{"compound": "monoclinic KNiFeP2O8", "space_group": "P2_1/c, #14", "method": "r²SCAN+U", "magnetic polarization J [T]": 0.21}
{"compound": "orthorhombic Ga2MgSr6", "space_group": "Immm, #71", "method": "r2SCAN meta-GGA", "magnetic polarization J [T]": 0.034, "DOS spin polarization at EF [%]": 72}
{"compound": "monoclinic V2CrTe6", "space_group": "C2/m, #12", "method": "r²SCAN+rVV10", "magnetic polarization J [T]": 0.26, "DOS spin polarization at EF [%]": 37}
{"compound": "Ba2UPuS6", "space_group": "P21/c", "method": "r²SCAN+rVV10", "magnetic polarization J [T]": 0.25}
{"compound": "cubic GaMnCrTa", "space_group": "F-43m, #216", "method": "r2SCAN meta-GGA", "magnetic polarization J [T]": 0.64, "DOS spin polarization at EF [%]": -62}
{"compound": "monoclinic MnCaBa2O6", "space_group": "C2/c, #15", "method": "r²SCAN+U", "magnetic polarization J [T]": 0.41, "DOS spin polarization at EF [%]": -100}
{"compound": "trigonal Be8PtV3", "space_group": "P3m1, #156", "method": "r2SCAN meta-GGA", "magnetic polarization J [T]": 0.11, "DOS spin polarization at EF [%]": 64}
{"compound": "monoclinic Ti4MnSe8", "space_group": "C2/m, #12", "method": "r2SCAN meta-GGA", "magnetic polarization J [T]": 0.13, "DOS spin polarization at EF [%]": -73}
{"compound": "MnCo10B3", "space_group": "Fm-3m", "method": "r2SCAN meta-GGA", "magnetic polarization J [T]": 1.46, "DOS spin polarization at EF [%]": -49}
{"compound": "monoclinic Mg2CaBa2", "space_group": "P2_1/m, #11", "method": "r2SCAN meta-GGA", "magnetic polarization J [T]": 0.011, "DOS spin polarization at EF [%]": 23}
{"compound": "orthorhombic V3O5F", "space_group": "Amm2, #38", "method": "r²SCAN+U", "magnetic polarization J [T]": 0.51}
{"compound": "La3RhO7", "space_group": "Cmcm", "method": "r2SCAN meta-GGA", "magnetic polarization J [T]": 0.15}
{"compound": "tetragonal OsCrCaP2", "space_group": "I-4m2, #119", "method": "r2SCAN meta-GGA", "magnetic polarization J [T]": 0.39, "DOS spin polarization at EF [%]": 24}
{"compound": "Cr3CoAs4", "space_group": "P2/m", "method": "r2SCAN meta-GGA", "magnetic polarization J [T]": 0.34, "DOS spin polarization at EF [%]": 52}
{"compound": "triclinic C16H22CuN4O10", "space_group": "P-1, #2", "method": "r²SCAN+rVV10", "magnetic polarization J [T]": 0.026}
{"compound": "rhombohedral PuAg2I6", "space_group": "R3, #146", "method": "r²SCAN+rVV10", "magnetic polarization J [T]": 0.14}